Compound & Space group & Case & Functional & Remark & Calculated band gap [eV] & measured \\
\hline
ZrTiNb$_2$N$_4$ (zirconium titanium niobium nitride) & P3m1 & (11-20) facet, film 6.0 angstroms in thickness & hybrid DFT (HSE06) & - & 0.0 & - \\
iridium & - & (0001)-oriented slab, thickness of about 13 Å, with substitution of the outermost Ir by Pd & DFT (r2SCAN) & - & 0.0 & - \\
Sr$_2$MgSn intermetallic & Fm-3m & (110) facet, film 11.3 angstroms in thickness & DFT-LDA & - & 0.0 & - \\
FeTi$_2$Si$_2$ (iron titanium silicide) & C2/m & - & hybrid DFT (HSE06) & - & 0.0 & - \\
RhPtNiGa intermetallic & F-43m & (110) facet, film 8.4 angstroms in thickness & DFT-LDA & - & 0.0 & - \\
Eu2MgZnAl6 & C222 & - & optB86b-vdW+U & - & 0.0 & - \\
Mg$_2$Pd$_6$B (magnesium palladium boride) & Fm-3m & - & DFT-LDA & - & 0.0 & - \\
Ni2Se3 & R-3c & - & DFT (r2SCAN) & - & 0.0 & - \\
La$_4$Zn$_8$In$_3$Ga intermetallic & Fmm2 & - & DFT (PBEsol) & - & 0.0 & - \\
BaCu$_4$P$_2$ (barium copper phosphide) & R-3m & - & DFT (PBEsol) & - & 0.0 & - \\
Cs$_2$CaSe$_2$ (cesium calcium selenide) & Ibam & - & GW (G₀W₀@r²SCAN) & - & 3.7 & - \\
KAuS3 & C2/c & (001) surface, 3.4 Å film & HISS & - & 3.7 & - \\
barium boride(110) slab & Pm-3m & film 12.0 angstroms in thickness & vdW-DF3-opt1 & - & 0.0 & - \\
SrMg$_4$ intermetallic & I4/m & (110) facet, film 15.2 angstroms in thickness & hybrid DFT (HSE06) & - & 0.0 & - \\
B31 rhodium monogermanide(001) slab & - & film 12.9 angstroms in thickness & DFT-LDA & - & 0.0 & bulk RhGe (B31 (MnP type), Pnma): band gap 0 eV (a metal, no gap) \\
HfNbN$_2$ (hafnium niobium nitride) & Pbcm & (100) facet, film 12.2 angstroms in thickness & HISS+SOC & - & 0.0 & - \\
Pb3Sn3S4Te2 & Cm & - & MS-B86bl & doubtful: the gap is so narrow that the bands may be crossed or inverted & 0.0 & - \\
MgSc2B6 & P6/mmm & - & HSE03 & - & 0.0 & - \\
Au$_2$Sn intermetallic & I4/mmm & (101) facet, film 13.6 angstroms in thickness & HSE12s & - & 0.0 & - \\
Nb6Mo5Mn & Immm & (001) surface, 6.7 Å film & hybrid DFT (HSE06) & - & 0.0 & - \\
Hg5Se3Te2 & Imm2 & (100) surface, 8.9 Å film & DFT (r2SCAN) & doubtful: the cells may differ in a second way, such as a distortion that only some of them made, so their differences needn't come from the stated change & 0.9 & - \\
TiVAl$_2$ intermetallic & P4/mmm & (110) facet, film 9.6 angstroms in thickness & HSEsol & - & 0.0 & - \\
Cs2PbSbH & P21/m & (010) surface, 7.0 Å film & HISS & - & 1.4 & - \\
YScPd$_4$Sn$_2$ intermetallic & R-3m & (11-20) facet, film 9.3 angstroms in thickness & DFT-LDA & - & 0.0 & - \\